Simulation summary

Formula & Case & Theory & Remark & Result \\
\hline
bare TiN(100) & reaction Hf(NMe2)4 → C8H23HfN4* + H* (by C-H scission, on the surface's metal atoms; Hf(NMe2)4 = tetrakis(dimethylamido)hafnium) at a full inhibitor layer of butanethiol (bound by BuSH → C4H9S* + ½ H2; 5.6 per nm²), 1.78 nm² cell, gas at 10 Pa & transition-state theory on r2SCAN+rVV10 & not checked against measurements; from a constrained structure, not a true saddle; its electronic state is in doubt; the final products' energy is unknown; the inhibitors move aside, over an unknown barrier; the reference layer relaxed to a lower form; with estimated vibrations & log10(r$_{net}$ / s⁻¹) per site at 150 °C, competing reactions neglected -65.7; log10(r$_{net}$ / s⁻¹) per site at 250 °C, competing reactions neglected -54.6; log10(r$_{net}$ / s⁻¹) per site at 350 °C, competing reactions neglected -47.0 \\
dried a-SiO$_{2}$ substrate with strained Si exposed at the surface and free OH at 1.4 groups/nm² & reaction [C2H6N]* + MoO2Cl2 → Cl* + [C2H6N]MoO2Cl at a full inhibitor layer of (dimethylamino)trimethylsilane (bound by SiMe3(NMe2) → SiC3H9* + C2H6N*; 0.7 per nm²), 1.45 nm² slab cell, gas phase at 10 Pa & transition-state theory on r2SCAN+rVV10 & not checked against measurements; one patch of a glass that a learned potential made; the slab has a lower form; with estimated vibrations & log10(r$_{net}$ / s⁻¹) per site at 250 °C, competing reactions neglected -12.2; log10(r$_{net}$ / s⁻¹) per site at 400 °C, competing reactions neglected -9.5; log10(r$_{net}$ / s⁻¹) per site at 550 °C, competing reactions neglected -7.8 \\
clean Mo(110) & reaction [C4H9S]* + MoOCl4 → Cl* + [C4H9S]MoOCl3* at a full inhibitor layer of butanethiol (bound by BuSH → C4H9S* + ½ H2; 5.9 per nm²), 1.54 nm² slab cell, gas phase at 10 Pa & transition-state theory on rev-vdW-DF2//r2SCAN+rVV10 & not checked against measurements; each molecule is taken to wait as the bound ion; from a constrained structure, not a true saddle; the adsorbed precursor is ionized, so this holds only at about one per cell; the top may be a constrained point on the way into the layer; with estimated vibrations & log10(r$_{net}$ / s⁻¹) per site at 250 °C, competing reactions neglected -9.4; log10(r$_{net}$ / s⁻¹) per site at 400 °C, competing reactions neglected -5.9; log10(r$_{net}$ / s⁻¹) per site at 550 °C, competing reactions neglected -5.0 \\
clean W(110) & reaction [I]* + HfCl4 → Cl* + [I]HfCl3* at a full inhibitor layer of iodoethane (bound by EtI → C2H4* + I* + ½ H2; 2.7 per nm²), less one molecule per cell,, 1.48 nm² slab cell, gas phase at 10 Pa & transition-state theory on optB88-vdW//r2SCAN+rVV10 & not checked against measurements; the product can fall back, so it assumes a further step that takes 1 s; the reference layer relaxed to a lower form; with estimated vibrations & log10(r$_{net}$ / s⁻¹) per site at 150 °C, competing reactions neglected 3.6; log10(r$_{net}$ / s⁻¹) per site at 250 °C, competing reactions neglected 3.0; log10(r$_{net}$ / s⁻¹) per site at 350 °C, competing reactions neglected 1.0 \\
amorphous Si$_{3}$N$_{4}$, surface groups: 4.3 NH$_{2}$/nm² + 4.3 NH/nm² & reaction BuCCH → C6H9* + H* (by C-H scission, opening one of the surface's Si-N bonds; BuCCH = 1-hexyne), 1.16 nm² slab cell, gas phase at 10 Pa & transition-state theory on HSE06-D3(BJ)//r2SCAN+rVV10 & r2SCAN+rVV10 missed its lab check on sticking probabilities; its edge-sharing tetrahedra may be unusually reactive; one patch of a glass that a learned potential made; the product can fall back, so it assumes a further step that takes 1 s; the slab has a lower form & log10(r$_{net}$ / s⁻¹) per site at 150 °C, competing reactions neglected -10.1; log10(r$_{net}$ / s⁻¹) per site at 250 °C, competing reactions neglected -9.1; log10(r$_{net}$ / s⁻¹) per site at 350 °C, competing reactions neglected -9.7; log10(r$_{net}$ / s⁻¹) per site at 450 °C, competing reactions neglected -10.2 \\
amorphous Al$_{2}$O$_{3}$ surface with an OH density of 7.2 nm⁻² & reaction [C2H2N3]H* + MoCl5 → [C2H2N3]MoCl4* + HCl at a full inhibitor layer of 1,2,4-triazole (bound by triazole + OH* → C2H2N3* + H2O; 2.7 per nm²), less one molecule per cell,, 1.11 nm² slab cell, gas phase at 10 Pa & transition-state theory on rev-vdW-DF2//r2SCAN+rVV10 & not checked against measurements; an unconfirmed saddle; one patch of a glass that a learned potential made; the slab has a lower form; with estimated vibrations & log10(r$_{net}$ / s⁻¹) per site at 250 °C, competing reactions neglected -15.6; log10(r$_{net}$ / s⁻¹) per site at 400 °C, competing reactions neglected -11.6; log10(r$_{net}$ / s⁻¹) per site at 550 °C, competing reactions neglected -9.7 \\
clean Ru(0001) & reaction MoCl5 → MoCl4* + Cl* at a full inhibitor layer of 3-hexyne (bound by hexyne → C6H9* + ½ H2; 3.2 per nm²), less one molecule per cell,, 1.57 nm² slab cell, gas phase at 10 Pa & transition-state theory on rev-vdW-DF2//r2SCAN+rVV10 & not checked against measurements; an unconfirmed saddle; its electronic state is in doubt; with estimated vibrations & log10(r$_{net}$ / s⁻¹) per site at 250 °C, competing reactions neglected 4.1; log10(r$_{net}$ / s⁻¹) per site at 400 °C, competing reactions neglected 4.1; log10(r$_{net}$ / s⁻¹) per site at 550 °C, competing reactions neglected 4.0 \\
amorphous HfO$_{2}$ surface with an OH density of 6.7 nm⁻² & reaction OH* + pyrrole → NC4H4* + H2O, 1.19 nm² slab cell, gas phase at 10 Pa & transition-state theory on HSE06-D3(BJ)//r2SCAN+rVV10 & r2SCAN+rVV10 missed its lab check on sticking probabilities; an approximate top, which may be no true saddle; one patch of a glass that a learned potential made & log10(r$_{net}$ / s⁻¹) per site at 150 °C, competing reactions neglected -2.0; log10(r$_{net}$ / s⁻¹) per site at 250 °C, competing reactions neglected -0.8; log10(r$_{net}$ / s⁻¹) per site at 350 °C, competing reactions neglected -0.1; log10(r$_{net}$ / s⁻¹) per site at 450 °C, competing reactions neglected 0.5 \\